When the reaction O-H* + MoO2Cl2 → O-MoO2Cl* + HCl at a full inhibitor layer of 3-hexyne (bound by hexyne + H* → C6H11*; 2.8 per nm²), less one molecule per cell, on wurtzite CoO(0001) with 5.7 bridging OH per nm² (a model of cobalt's native oxide) (1.40 nm² cell) is calculated with optB88-vdW//r2SCAN+rVV10 (remark: not checked against measurements; this method nearly closes the oxide's gap), the apparent activation energy relative to the separated reactants is -1.53 eV, the activation barrier from the adsorbed state is 0.67 eV and the inhibitor-induced shift in transition-state energy (inhibited minus uninhibited surface, each at its best site) is -0.10 eV.

We ran rev-vdW-DF2//r2SCAN+rVV10 on the reaction O-H* + HfCl4 → O-HfCl3* + HCl at a full inhibitor layer of 1,2-ethanedithiol (bound by ethanedithiol + OH* → C2H5S2* + H2O; 3.3 per nm²) on amorphous HfO2 with 6.7 OH per nm² (1.19 nm² cell) (remark: not checked against measurements; an unconfirmed saddle; one patch of a glass that a learned potential made) and found that its apparent activation energy relative to the separated reactants is 0.26 eV, its activation barrier from the adsorbed state is 1.26 eV and its inhibitor-induced shift in transition-state energy (inhibited minus uninhibited surface, each at its best site) is 1.57 eV.

We ran rev-vdW-DF2//r2SCAN+rVV10 on the reaction C2H3O2* + H2O → AcOH + OH* at a full inhibitor layer of acetic acid (bound by AcOH → C2H3O2* + ½ H2; 7.2 per nm²) on bare Pt(111) surface (in-plane cell area 1.67 nm²) (remark: r2SCAN+rVV10 missed its lab check on layers' densities and losses; a higher saddle may lie on the way) and found that its apparent activation energy relative to the separated reactants is 0.21 eV.

When the reaction [C4H9S]* + HfCpCl3 → Cl* + [C4H9S]Hf(C5H5)Cl2 (HfCpCl3 = trichloro(cyclopentadienyl)hafnium) at a full inhibitor layer of butanethiol (bound by BuSH → C4H9S* + ½ H2; 6.1 per nm²), less one molecule per cell, on bare W(110) surface (in-plane cell area 1.48 nm²) is calculated with optB88-vdW//r2SCAN+rVV10 (remark: not checked against measurements; from a constrained structure, not a true saddle; the reference layer relaxed to a lower form), the apparent activation energy relative to the separated reactants is 1.26 eV and the activation barrier from the adsorbed state is 1.92 eV.

When the reaction [C2H3O2]* + Ru(PhEt)(Et-chd) → [C2H3O2]Ru(PhEt)* + Et-chd (Ru(PhEt)(Et-chd) = (1-ethyl-1,4-cyclohexadiene)(ethylbenzene)ruthenium) at a full inhibitor layer of acetic acid (bound by AcOH → C2H3O2* + ½ H2; 6.7 per nm²), less one molecule per cell, on bare Cu(111) (1.48 nm² cell) is calculated with rev-vdW-DF2//r2SCAN+rVV10 (remark: not checked against measurements; from a constrained structure, not a true saddle; the products lie above the transition state), the apparent activation energy relative to the separated reactants is 1.01 eV.

When the reaction InMe3 → InMe2* + Me* (InMe3 = trimethylindium) at a full inhibitor layer of butanethiol (bound by BuSH → C4H9S* + ½ H2; 5.9 per nm²) on bare Mo(110) surface (in-plane cell area 1.54 nm²) is calculated with r2SCAN+rVV10 (remark: not checked against measurements; from a constrained structure, not a true saddle; the inhibitors move aside, over an unknown barrier; the top may be a constrained point on the way into the layer), the apparent activation energy relative to the separated reactants is 1.96 eV.

When the reaction [C6H6N]* + Ru(EtCp)(NC4H4) → EtCp* + [C6H6N]Ru(NC4H4) (Ru(EtCp)(NC4H4) = (ethylcyclopentadienyl)(pyrrolyl)ruthenium) at a full inhibitor layer of aniline (bound by aniline → C6H6N* + ½ H2; 4.5 per nm²) on TiN(100) (clean surface) (in-plane cell area 1.78 nm²) is calculated with optB88-vdW//r2SCAN+rVV10 (remark: not checked against measurements; from a constrained structure, not a true saddle), the apparent activation energy relative to the separated reactants is 5.94 eV.

We ran r2SCAN+rVV10 on the reaction [C2H3O2]* + Mo(MeCp)(CO)2(NO) → [C2H3O2]Mo(MeCp)(CO)(NO)* + CO (Mo(MeCp)(CO)2(NO) = dicarbonyl(methylcyclopentadienyl)(nitrosyl)molybdenum) at a full inhibitor layer of acetic acid (bound by AcOH + OH* → C2H3O2* + H2O; 3.4 per nm²) on non-crystalline SiO$_2$ with 4.1 surface OH groups per square nanometer (in-plane cell area 1.45 nm²) (remark: not checked against measurements; from a constrained structure, not a true saddle; one patch of a glass that a learned potential made; the slab has a lower form) and found that its apparent activation energy relative to the separated reactants is 0.83 eV and its activation barrier from the adsorbed state is 1.56 eV.

We ran optB88-vdW//r2SCAN+rVV10 on the reaction Ru(EtCp)2 → C14H17Ru* + H* (by C-H scission, with the H going to the surface's O; Ru(EtCp)2 = bis(ethylcyclopentadienyl)ruthenium) at a full inhibitor layer of butanethiol (bound by BuSH → C4H9S* + ½ H2; 5.7 per nm²), less one molecule per cell, on ruthenium (0001) surface with an ordered (2×2) oxygen adlayer in hcp hollows at 1/4 monolayer coverage (in-plane cell area 1.76 nm²) (remark: not checked against measurements; from a constrained structure, not a true saddle; the inhibitors move aside, over an unknown barrier; the reference layer relaxed to a lower form) and found that its apparent activation energy relative to the separated reactants is 2.92 eV, its activation barrier from the adsorbed state is 3.73 eV and its inhibitor-induced shift in transition-state energy (inhibited minus uninhibited surface, each at its best site) is 3.63 eV.

When the reaction CoCp2 → Co(C5H5)* + C5H5* (CoCp2 = bis(cyclopentadienyl)cobalt) at a full inhibitor layer of aniline (bound by aniline → C6H6N* + ½ H2; 2.0 per nm²), less one molecule per cell, on bare Co(0001) (1.47 nm² cell) is calculated with r2SCAN+rVV10 (remark: not checked against measurements; from a constrained structure, not a true saddle; the top may be a constrained point on the way into the layer), the apparent activation energy relative to the separated reactants is -0.38 eV and the inhibitor-induced shift in transition-state energy (inhibited minus uninhibited surface, each at its best site) is 0.80 eV.

We ran optB88-vdW//r2SCAN+rVV10 on the reaction Hf(NMe2)4 → C8H23HfN4* + H* (by C-H scission; Hf(NMe2)4 = tetrakis(dimethylamido)hafnium) at a full inhibitor layer of butanethiol (bound by BuSH → C4H9S* + H*; 3.6 per nm²) on bare CoSi2(111), ending in a Si-Co-Si trilayer (1.10 nm² cell) (remark: not checked against measurements; from a constrained structure, not a true saddle) and found that its apparent activation energy relative to the separated reactants is 1.02 eV, its activation barrier from the adsorbed state is 2.14 eV and its inhibitor-induced shift in transition-state energy (inhibited minus uninhibited surface, each at its best site) is 2.80 eV.

When the reaction O-H* + MoCl5 → O-MoCl4* + HCl at a full inhibitor layer of 3-hexyne (bound by hexyne + H* → C6H11*; 2.7 per nm²), less one molecule per cell, on amorphous WO$_3$ with 4.1 × 10¹⁴ OH/cm² (model of W native oxide) (in-plane cell area 1.46 nm²) is calculated with r2SCAN+rVV10 (remark: not checked against measurements; from a constrained structure, not a true saddle; one patch of a glass that a learned potential made; the products lie above the transition state), the apparent activation energy relative to the separated reactants is 0.02 eV and the inhibitor-induced shift in transition-state energy (inhibited minus uninhibited surface, each at its best site) is 0.22 eV.

We ran r2SCAN+rVV10 on the reaction O-H* + Zr(NMe2)4 → O-Zr(NMe2)3* + HNMe2 (Zr(NMe2)4 = tetrakis(dimethylamido)zirconium) at a full inhibitor layer of butanethiol (bound by BuSH + OH* → C4H9S* + H2O; 3.0 per nm²), less one molecule per cell, on hydroxylated monoclinic ZrO$_2$ ($\bar{1}$11) surface with a bridging OH density of 4.5 nm⁻² (in-plane cell area 1.33 nm²) (remark: not checked against measurements; an unconfirmed saddle; other bonds change too) and found that its apparent activation energy relative to the separated reactants is -1.20 eV, its activation barrier from the adsorbed state is 0.39 eV and its inhibitor-induced shift in transition-state energy (inhibited minus uninhibited surface, each at its best site) is 1.39 eV.

We ran r2SCAN+rVV10 on the reaction MoO2Cl2 → MoO2Cl* + Cl* at a full inhibitor layer of butanethiol (bound by BuSH + OH* → C4H9S* + H2O; 5.8 per nm²) on (0001) facet of hexagonal La$_2$O$_3$ bearing 10.0 hydroxyl (OH) groups per square nanometer (in-plane cell area 1.20 nm²) (remark: not checked against measurements; from a constrained structure, not a true saddle; the slab has a lower form; the surface has many forms, and lower ones may exist) and found that its apparent activation energy relative to the separated reactants is 1.09 eV, its activation barrier from the adsorbed state is 1.41 eV and its inhibitor-induced shift in transition-state energy (inhibited minus uninhibited surface, each at its best site) is 4.14 eV.

We ran optB88-vdW//r2SCAN+rVV10 on the reaction O-H* + HfCp(NMe2)3 → O-Hf(C5H5)(NMe2)2* + HNMe2 (HfCp(NMe2)3 = (cyclopentadienyl)tris(dimethylamido)hafnium) on hydroxylated wurtzite ZnO(0001), with 5.6 bridging OH per nm² (1.08 nm² cell) (remark: r2SCAN+rVV10 missed its lab check on barriers; a lower path may exist; other bonds change too; the polar slab has an unscreened field) and found that its apparent activation energy relative to the separated reactants is -2.09 eV.

When the reaction O-H* + MoO2(acac)2 → O-MoO2(acac)* + Hacac (MoO2(acac)2 = bis(acetylacetonato)dioxomolybdenum) at a full inhibitor layer of acetic acid (bound by AcOH + OH* → C2H3O2* + H2O; 5.4 per nm²), less one molecule per cell, on non-crystalline Al$_2$O$_3$ with 7.2 surface OH groups per square nanometer (in-plane cell area 1.11 nm²) is calculated with rev-vdW-DF2//r2SCAN+rVV10 (remark: not checked against measurements; one patch of a glass that a learned potential made; the inhibitors move aside, over an unknown barrier; the reference layer relaxed to a lower form; the slab has a lower form), the apparent activation energy relative to the separated reactants is 1.60 eV, the activation barrier from the adsorbed state is 2.48 eV, the reaction energy to the adsorbed products, relative to the separated reactants is 1.50 eV and the ΔE$_{rxn}$ (separated reactants → separated products) is 0.11 eV.